* RbMn3ScTe5 (P21): r2SCAN+rVV10 net spin moment 0.0 μ_B/atom
* BaBe2N2 (I4/mcm): G0W0 from r2SCAN calculated difference between the direct and fundamental G0W0 band gaps without excitonic effects 0.04 eV
* NpRu2Si2 (I4/mmm, tetragonal): DFT-PBE formation energy -0.6 eV atom⁻¹
* Cr2MnSi6 (Immm, orthorhombic): DFT-PBE volume 12 Å^3/atom
* Hf9Re4Cu (P63/mmc): DFT-r2SCAN energy liberated on incorporation of F2 10.05 eV per molecule, first-step F2 uptake by mass 17.3 %
* Cs2Hf4O9 (C2/m): r2SCANh formation energy -3.3 eV atom⁻¹
* YbTaO4 (C2/c, monoclinic): the free ion's multiplets effective magnetic moment of the free f ion at room temperature 4.5 μB
* MnOF (P41212, tetragonal): DFT-HSE06 volume 11 Å^3/atom
* Sr2MnPtO6 (I4/m): DFT-PBE net spin moment 0.0 μ_B/atom
* NiVO3 (Cc): r2SCAN+U volume 10 Å^3/atom
* DyRhP (P-6m2, hexagonal): DFT-r2SCAN crystal density 8.91 g/cm^3, energy relative to competing phases 40 meV atom⁻¹, Fermi-level density of states 0.52 per eV per atom
* LaRhAs (P63/mmc, hexagonal): DFT-r2SCAN crystal density 7.96 g/cm^3, energy relative to competing phases 23 meV atom⁻¹, cohesive energy Ec 5.34 eV atom⁻¹, Fermi-level density of states 0.97 per eV per atom
* CrThN3 (P4mm, tetragonal): DFT-r2SCAN calculated minimum vertical gap between the valence and conduction bands 0.71 eV
* Pm2O3 (P-3m1, trigonal): DFT-HSE06 (remark: 4f levels left out) calculated bandgap 5.4 eV
* CsLi3Cd2Te4 (I-4m2, tetragonal): DFT-HSE06 calculated bandgap 2.4 eV
* UMo2N6 (Amm2, orthorhombic): DFT-r2SCAN volume 13 Å^3/atom
* MoIrSi (Pnma, orthorhombic): DFT-PBE volume 14 Å^3/atom
* DyAu4In (F-43m): DFT-PBE crystal density 14.25 g/cm^3, energy relative to competing phases 119 meV atom⁻¹, Fermi-level density of states 0.16 per eV per atom
* Ba2LaF7 (P63/mmc): DFT-r2SCAN crystal density 5.27 g/cm^3, cohesive energy Ec 5.68 eV atom⁻¹
* Na2CuFe2O6 (P312): DFT-r2SCAN formation energy -1.4 eV atom⁻¹
* RbLiMnI4 (I-4): r2SCAN+U formation energy -1.2 eV atom⁻¹
* Ba3SiO2 (P-42m, tetragonal): DFT-r2SCAN crystal density 5.09 g/cm^3, energy relative to competing phases 32 meV atom⁻¹, cohesive energy Ec 4.77 eV atom⁻¹
* SrOsO4 (Pc): DFT-r2SCAN crystal density 7.10 g/cm^3, energy relative to competing phases 52 meV atom⁻¹, cohesive energy Ec 5.40 eV atom⁻¹
* K4RhO5 (I4, tetragonal): DFT-HSE06 largest site-resolved magnetic moment 1.18 μB, volume magnetization μ0M 0.00 T, min(E_non-FM) − EFM -2 meV per magnetic atom